Simulation summary

Ge–Si bond oxidation by aqueous HO2⁻ in the Ge(OSiH3)2(SiH3)-SiH3 cluster model of native-oxide-covered SiGe, extra explicit H2O: 3, etchant: 1 mol/L, reaction type: multistep oxidation; ωB97M-V/C-PCM//B3LYP-D4 (remark: this method missed its lab check; the change with temperature is unreliable; ωB97M-V's barriers for Ge and SiGe are far above those from measured etch rates); log10 of the Eyring rate per bond in s⁻¹ (80 °C, 1 mol/L of etchant) 7.6
a-InGaZnO4 (cooling rate 3 K/ps), O atom (neighbours Zn at 1.86 Å (which has 4 O), In at 2.06 Å (6 O), In at 2.09 Å (6 O)), non-defective cell, melt-quench realization 1, spectrum broadened by 1 eV, photon energies calibrated using the experimental ZnO peak; r²SCAN with a full core hole (remark: such values missed their lab check; a learned potential made the glass); onset of the O K-edge absorption (where the cross-section reaches 0.25 Mb) 531.63 eV; centroid of the O K-edge absorption (over 528 to 548 eV) 538.73 eV; peak energy of the O K-edge absorption (1st of 4 peaks) 533.5 eV; peak energy of the O K-edge absorption (2nd of 4 peaks) 539.7 eV; peak energy of the O K-edge absorption (3rd of 4 peaks) 542.6 eV; peak energy of the O K-edge absorption (4th of 4 peaks) 544.8 eV
gaseous SrI, name: strontium monoiodide; ωB97M-V//ωB97X-D3(BJ) (remark: the neutral has a lower form); change in the cation's energy on relaxing from the neutral's geometry 0.04 eV; change in the anion's energy on relaxing from the neutral's geometry -0.13 eV
a-Si3N4 surface model with 4.3 NH2 sites and 4.3 NH sites per nm², etch step (*N)2(*NH)Si(NH2) + HF(g) + HF(g) → (*N)(*NH)SiF(NH2) + *NH + HF(g) (HF breaking the Si-N back bond (to *N), with a second HF as the proton's relay), reaction site: Si, initial bonds to N: 1.71, 1.71, 1.81 and 1.85 Å, bond broken: 1.81 Å, cell area: 1.16 nm²; HSE06-D3(BJ)//r²SCAN+rVV10 (remark: not checked against measurements; a lower adsorbed state, with the proton already passed, may exist; a proton is already shared or passed in the adsorbed state; one patch of a glass that a learned potential made; one site of one small amorphous model; the surface is metastable, as it has a lower form); co-adsorption energy of both molecules before reaction (negative if bound) -1.61 eV
F-43m GaAs with [Se_As] = 1.4×10²¹ cm⁻³ (6.25% of As sites), without spin-orbit coupling, periodic arrangement of neutral dopant atoms, undoped bulk r2SCAN cell dimensions; r²SCAN (remark: not checked against measurements; the Fermi level is uncertain; the sampled k-points may miss some valleys); Fermi level above the conduction band edge 0.921 eV
Ge-substituted Pca2₁ ZrO2, 6.25% of cation sites, ε = +1% (biaxial), (111) film, Zr30Ge2O64 SQS supercell, uniform P reversal, spacer and polar layers trading places; HSE06 on r²SCAN+rVV10 geometries (remark: not checked against measurements); switching barrier 13.8 meV per formula unit
ordered In0.125Al0.875N (Cm, no. 8), W interstitial (W_{i}), ordered alloy, at μ_W = -1.09 eV with the elemental reference set to zero; r²SCAN with HSE06 band edges (remark: a lower state may be missing; not checked against measurements); formation energy with Fermi level at valence band top (charge +2) 4.86 eV; formation energy with Fermi level at valence band top (charge +1) 7.82 eV; formation energy with Fermi level at valence band top (charge 0) 11.98 eV; formation energy with Fermi level in mid gap 9.39 eV
amorphous Ga-Zn oxide (Ga:Zn = 5:1), O atom (of a hydroxyl; neighbours Ga at 1.88 Å (which has 4 O), Ga at 1.99 Å (5 O); H at 0.974 Å; 0.97 Å from the defect) at an O vacancy holding two H (charge +2; as one H on metal and a hydroxyl; the missing O was bonded to 3 Ga; nearest metals Ga at 1.8 Å, Ga at 1.9 Å, Ga at 2.2 Å, Ga at 3.4 Å and Ga at 3.7 Å); LAK ΔSCF on r²SCAN geometries (remark: a learned potential made the glass; without the cell's charged background, about 0.2 eV higher per unit of positive charge); core-level O 1s binding-energy shift (relative to its element's mean in the defect-free film) 1.77 eV